Calculated properties

monoclinic hafnium(IV) oxide [P2$_{1}$/c], (F$_\text{O}$–Ti$_\text{Hf}$) defect complex, charge 0, spin 1/2, on the O site with 3 Hf at a mean 2.08 Å, about C1 symmetry, nucleus: F with 2 Hf at 2.12 to 2.24 Å and 1 Ti at 2.21 Å, part of the defect, 2.21 Å from the atom with the most spin by PBEsol on HSE06 geometries -> net spin on the atom (in its Voronoi cell) 0.022 electrons
4H-carborundum, Pt$_\text{i}$, 4H polytype, charge +1, spin 1/2, about C1 symmetry, nucleus: Si with 4 C at 1.85 to 1.93 Å and 1 Pt at 2.53 Å, 1.87 Å from the atom with the most spin by HSE -> net spin on the atom (in its Voronoi cell) 0.011 electrons, net s spin on the atom (in its PAW sphere) -0.002 electrons, net p spin on the atom (in its PAW sphere) -0.005 electrons, net d spin on the atom (in its PAW sphere) 0.007 electrons